First-principles data

* monoclinic Sr2Ir2Sn(010) surface in C2/c, film 9.1 angstroms in thickness: HSE06 workfunction 3.31 eV